First-principles data

BaPtP [P2_13], Se(P) defect, 1-in-16 replacement | DFT (r2SCAN) | substitution energy: 0.02 eV
BaTa2O6 [Pbam], (100) surface, 6.1 Å film | DFT (PBE) | electron affinity: 2.78 eV